Simulation summary

Calculations on substitutional Mn on the Zn site in Ta2ZnO6 (space group Pbcn) with r2SCAN with HSE06 band edges yield a unpaired electrons (charge +3) of 2, a unpaired electrons (charge +2) of 3, a unpaired electrons (charge +1) of 4 and a unpaired electrons (charge 0) of 5.
With r2SCAN+rVV10, we obtain for Y8SiTe4Se3(01-12) surface (space group R-3m) (top layer 2 Y, then Te2Se2) a work function of 2.65 eV.
Calculations on Sm on Zn's site in MgZnSeS (space group R3m) with HSE (remark: 4f levels left out) yield a transition level above valence band (+1/0) of 2.98 eV and a transition level below conduction band (+1/0) of 0.04 eV.
Calculations on substitutional Zr on the Y site in Y2Ba3O6 (space group I4/mmm) with r2SCAN with HSE06 band edges yield a unpaired electrons (charge +1) of 0.00 and a unpaired electrons (charge 0) of 1.
With r²SCAN, we obtain for RuSnTe(010) surface (space group P2_1/c) (top layer Sn, then Te, from the bulk band edges) an ionization energy of 5.05 eV.
Calculations on the complex formed by substitutional Mg on the Zn site and substitutional S on the O site in zincite (ZnO) with HSE (remark: shallow levels aren't counted) yield a highest stable charge of 2 e and a lowest stable charge of 0 e.
Calculations on a neutral O vacancy in Ge(SeO3)2 (space group P21/c) (site 4e at 0.28 0.16 0.98, O-rich) with r²SCAN yield a unrelaxed formation energy of 3.40 eV and a change of net moment of 0.0 μB.
With r2SCAN+U, we obtain for MoSrSiO5(100) surface (space group C2/c) (top layer O, then O and SrMoSiO, from the bulk band edges) an electron affinity of 3.87 eV.
With r2SCAN with HSE06 band edges, we obtain for substitutional C on the O site in Rh2O3(II)-type Ga2O3 (defect on 8d at 0.15, 0.39, 0.4, under the growth conditions where it forms most easily) (remark: further charges may be stable) a formation energy with Fermi level at valence band top (charge -2) of 11.68 eV.
Calculations on dilute substitutional Hf on the Fe site in tetragonal Fe2B with r²SCAN (remark: with a chemical potential of -0.19 eV for the replaced atom) yield a heat of solution from its element of 0.80 eV.
With r2SCAN with HSE06 band edges, we obtain for substitutional Te on the Sb site in half-Heusler RhZrSb (growth conditions giving the lowest defect formation energy) (remark: further charges may be stable) a formation energy with Fermi level in mid gap of -0.17 eV.
With r²SCAN, we obtain for a neutral Zr monovacancy in Ru2CoZr3 (space group P4/mmm) (at (0, 0, 0.34), Wyckoff 2g, in the Zr-rich regime) (remark: ends as Co on Zr's site beside a vacancy of Co) a defect formation energy of 3.24 eV.
With HSE, we obtain for BeS(11-20) surface (space group P6_3mc) (top layer BeS, then BeS, from the bulk band edges) an electron affinity of 2.88 eV.
Calculations on the complex formed by substitutional F on the O site and substitutional Nb on the Zr site in baddeleyite (ZrO2) with r²SCAN yield a transition level above valence band (+2/+1) of 2.94 eV and a transition level above valence band (+1/0) of 3.39 eV.
Calculations on substitutional F on the O site in Ga2ZnO4 spinel (growth conditions giving the lowest defect formation energy) with r2SCAN with HSE06 band edges yield a formation energy with Fermi level in mid gap of -0.90 eV.
With r²SCAN, we obtain for the (111) surface of ThOs2B2 (space group Fddd) (ending in Th over B) a surface energy of 1.99 J/m2.
Calculations on Fe2DyGe2(001) surface (space group I4/mmm) (top layer a half layer of Dy, then Ge) with r²SCAN yield a tensile surface stress averaged over directions of 1.6 N/m.
Calculations on Pd2Ni(103) surface (space group I4/mmm) (top layer Pd2Ni, then Pd2Ni) with r²SCAN yield an outer atoms move out from slab middle (Pd) of 0.00 Å and an outer atoms move out from slab middle (Ni) of -0.04 Å.
With r²SCAN, we obtain for a neutral F monovacancy in La2OSeF2 (space group R-3m) (6c site (0, 0, 0.04), under F-rich conditions) a defect formation energy of 6.22 eV.
With r2SCAN with HSE06 band edges, we obtain for an O monovacancy in ULi4O5 (space group I4/m) (Wyckoff site 8h, x = 0.09, y = 0.71, z = 0, growth conditions giving the lowest defect formation energy) (remark: further charges may be stable) a formation energy with Fermi level in mid gap of 0.59 eV.
Calculations on trirutile Ta2CrO6(100) surface (space group P4_2/mnm) (top layer 3 O, then CrTa2) with r²SCAN yield a surface energy of 1.16 J/m2.
Calculations on InPtSc(11-20) surface (space group P-62m) (top layer In, then 2 Sc and, on the other side, top layer 2 In, then 3 Pt) with r²SCAN yield a mean surface energy of 1.50 J/m² and a mean tensile surface stress averaged over directions of 1.4 N/m.
With r²SCAN, we obtain for a random alloy of Al3.778B0.222C3 (space group R-3m) an energy of formation of -0.17 eV/atom.
Calculations on substitutional Li on the Ca site in CaSr2O3 (space group P-3m1) with r2SCAN with HSE06 band edges yield a transition level above valence band (0/-1) of 1.05 eV and a transition level below conduction band (0/-1) of 3.82 eV.
Calculations on RuScGe2(110) surface (space group Pbam) (top layer 2 Ge, then 2 Sc and ScRu2Ge4) with r²SCAN yield a surface energy of 1.30 J/m2.
With r²SCAN, we obtain for Sn2Co3S2(01-12) surface (space group R-3m) (top layer S, then 2 Co) a work function of 5.16 eV.
With HSE, we obtain for the complex formed by substitutional Al on the Zr site and a H interstitial defect in ZrHfO4 (space group Pc) (atomically ordered alloy) a transition level above valence band (+1/0) of 0.49 eV, a transition level below conduction band (+1/0) of 5.09 eV, a transition level above valence band (0/-2) of 4.42 eV and a transition level below conduction band (0/-2) of 1.17 eV.
With r²SCAN, we obtain for the (0001) surface of CaAu3Al7 (space group R-3c) (ending in Ca over 3 Al) a work function of 3.12 eV.
Calculations on SnAg2Te3(110) surface (space group Cmc2_1) (top layer AgSnTe2, then Ag2Te2) with r2SCAN+rVV10 yield a tensile surface stress averaged over directions of 0.4 N/m.
With r²SCAN, we obtain for Sn3Ge(001) surface (space group P-4m2) (top layer Sn, then Sn and Ge and, on the other side, top layer Sn, then Ge) a mean surface energy of 0.72 J/m² and a mean tensile surface stress averaged over directions of 0.6 N/m.
Calculations on FeB-type PtY(100) surface (top layer Y, then Pt) with r²SCAN yield a work function of 2.47 eV.
Calculations on Mo2EuTlO8(201) surface (space group P4/nnc) (top layer O (out of Mo2O2), then Tl (out of TlEu), O, a half layer of Mo2O2, O, O, Eu (out of TlEu), O, O, O, Mo2O (out of Mo2O2) and O) with r²SCAN yield a moment within spheres of topmost atoms (Eu) of 5.99 μB.